Calculated properties

When Nb substituting for W in triclinic CuWO4 (P-1) (1 in 4) is calculated with PBEsol (remark: not the ground state; doubtful: the moment doesn't fit the electron count, so bands are partly filled on this k-mesh), the density of states N(E) averaged over approximately E_F ± 0.4 eV is 0.256 states/eV per atom, the electron spin polarization in an energy window around E_F is 3.02 %, the total spin moment per cell is 2.837 μB and the largest local magnetic moment (spin contribution) is 0.535 μB.

We ran r2SCAN on AgCuIn2Se2Te2 (C2) and found that its calculated electronic band gap is 0.2 eV.

We ran r²SCAN+rVV10 on intermetallic Pd8Cu2In (#12) (remark: doubtful: it includes the strain energy of another functional's geometry) and found that its formation energy is -0.2 eV atom⁻¹.

When intermetallic TiRhCu(110) (#107) (4.4 Å thick film) is calculated with PBEsol, the work function is 4.5 eV.

We ran r2SCAN on a neutral vacancy on the Pd sublattice (V_Pd) (site 1 of 4) in intermetallic LaY2Pd9 (#123) (supercell size: 24 atoms, reference: pure elements) and found that its energy of formation is 1.3 eV.

We ran PET-OMAD-S (machine-learned potential) on S substituting for Se in Sc5CSe4 (I4/m) (1 in 12) and found that its ΔE_sub is -0.6 eV.

We ran PBEsol on Mg4Zn2S4TeSe (#8) and found that its static k value is 8.

We ran r2SCAN on ZnCd3Hg2S4Se2 (#1) and found that its volume per atom is 26 Å³/atom.

When HgMg2CdTe4 (Cm) is calculated with HSE06 (remark: doubtful: it includes the strain energy of another functional's geometry), the ΔH_mix relative to HgCd3Te4 (R3m) and HgMg3Te4 (R3m) is 1.146 meV atom⁻¹.

When Zr3TiTe8 (R-3m) is calculated with LDA, the density of states N(E) averaged over approximately E_F ± 0.4 eV is 0.390 states/eV per atom.

When intermetallic Cr2Rh3Pt4 (#12) is calculated with r2SCAN (remark: not the ground state; doubtful), the shortest nearest-neighbor distance is 2.658 angstrom.

When intermetallic Rh2Pt4In3Sn5 (#6) is calculated with r2SCAN, the density of states N(E) averaged over approximately E_F ± 0.4 eV is 0.356 states/eV per atom and the ΔH_mix relative to RhPt2Sn4 (R-3m) and RhPt2In4 (R-3m) is -27.47 meV atom⁻¹.

When a (001) slab of IrGeSe (slab thickness of about 14 Å, surface indexed in the ordered cell) is calculated with HSE06, the work function is 4.7 eV.

When vanadium on the Ga site in zinc-blende GaAs (1 in every 16 substituted) is calculated with r2SCAN, the total spin moment per cell is 2 μB and the largest local magnetic moment (spin contribution) is 1.948 μB.

We ran PBEsol on the neutral O self-interstitial (O_i) in lanthanum copper oxide LaCuO3 (#74) (40-site supercell) and found that its density of states N(E) averaged over approximately E_F ± 0.4 eV is 0.382 states/eV per atom.

When Ag substituting for Mg in wurtzite MgSe (P63mc) (1 in 24) is calculated with MACE-MPA-0 (machine-learned potential), the ΔE_sub is 2.3 eV.

When S on the O site (S_O) (site 3 of 7) in ordered Ge0.2Si0.8O2 (#8) (1 in every 20 substituted) is calculated with HSE06, the ΔE_sub is 3.4 eV.

We ran HSE06 on PdSeI2(010) (#2) (12.7 Å thick film) and found that its calculated electronic band gap is 0.3 eV.

We ran HSE06 on Si substituting for Al in NbRu2Al (Fm-3m) (1 in 8) and found that its density of states N(E) averaged over approximately E_F ± 0.4 eV is 0.180 states/eV per atom.

We ran LDA on YAlCO(11-20) (#166) (3.4 Å thick film) and found that its E_vac − E_VBM is 3.7 eV.

We ran HSE06 on Ruddlesden-Popper Ba2ZrO4 and found that its calculated width of the largest electronic gap close to E_F is 4.622 eV and its calculated occupied-unoccupied gap is 4.622 eV.

When a neutral S antisite on the Pt site (S_Pt) in PtSTe (#11) (supercell size: 24 atoms, reference: pure elements) is calculated with PET-OMAD-S (machine-learned potential), the energy of formation is 1.8 eV.

When a neutral vacancy on the Ga sublattice (V_Ga) (7-fold site) in intermetallic Sr3Ag2Ga7 (#12) (supercell size: 36 atoms, reference: pure elements) is calculated with r²SCAN+D3(BJ), the energy of formation is 1.2 eV.

When a (110) slab of intermetallic Y8RuCu2 (slab thickness of about 10 Å, surface indexed in the ordered cell) is calculated with HSE06, the calculated electronic band gap is 0.0 eV.